First-principles data

formula	case	method	remark	result
NH2/NH-terminated β-Si3N4(0001) (6.0 NH2 nm⁻², 6.0 NH nm⁻²)	band of the Si-N stretch of NH2 bonded to Si (mixed with the motion of the slab's own bonds; one mode per cell) at the reacting site before the step N-H* + Si(nPr)Cl3 → N-Si(nPr)Cl2* + HCl, simulation cell of 1.5 nm²	DFT-PBEsol	such values missed their lab check in r2SCAN+rVV10	wave number (harmonic) 821 1/cm
a-Al2O3 (7.2 OH/nm²)	band of the O-H stretch of hydrogen-bonded OH bonded to three Al (one mode per cell), simulation cell of 1.1 nm²	DFT-PBEsol	such values missed their lab check in r2SCAN+rVV10; one small patch, and a learned potential made the glass	wave number (harmonic) 1602 1/cm
otherwise H-saturated Si(110) surface	band of the bend of SiH bonded to Ge and two Si (mixed with the bend of SiH bonded to three Si; 2 modes per cell) at the reacting site after the step SiH2Cl2(g) → SiHCl2* + H* (at two bonded surface atoms (bare Ge and bare Ge)), simulation cell of 1.3 nm²	DFT-PBEsol	the product may have lower forms	harmonic freq. (intensity-weighted avg.) 587 1/cm
a-SiO2 (4.1 OH/nm²)	band of the umbrella of CH3 bonded to N (4 modes per cell) at the reacting site after the step O-H* + SiMe2(NMe2)2 → O-SiMe(NMe2)2* + CH4, simulation cell of 1.5 nm²	rev-vdW-DF2	such values missed their lab check in r2SCAN+rVV10; one small patch, and a learned potential made the glass; the product may have lower forms	harmonic freq. (intensity-weighted avg.) 1402 1/cm
alpha-GaN	Li substitutional on Ga complexed with an interstitial Li atom (Li_Ga–Li_i), charge -1, Cs symmetry, local vibrational mode: the highest of 9 found about its light atoms	RPBE at r²SCAN's lattice	further local modes may be missing	wave number within the harmonic approximation 812 1/cm
otherwise H-covered 3C-SiC(001)-2×1	band of the Si-C stretch of CH bonded to C and Si (mixed with the motion of the slab's own bonds; 2 modes per cell) at the reacting site after the step C2H2(g) → C2H2* (at the two atoms of one dimer (bare Si and bare Si)), 1.5 nm² cell	DFT-PBEsol	the product may have lower forms; less sure, as it couples to atoms that were held	harmonic freq. (intensity-weighted avg.) 713 1/cm
hydroxylated m-HfO2(-111) surface (OH coverage: 2.3 nm⁻² terminal, 2.3 nm⁻² bridging)	band of the antisymmetric N-C stretch of CH3 bonded to N (mixed with the rock of CH3 bonded to N; skeletal bend at Si bonded to two C, N and O; one mode per cell) at the reacting site after the step O-H* + SiMe2(NMe2)2 → O-SiMe2(NMe2)* + HNMe2, simulation cell of 1.3 nm²	rev-vdW-DF2	such values missed their lab check in r2SCAN+rVV10; the product may have lower forms	wave number (harmonic) 1008 1/cm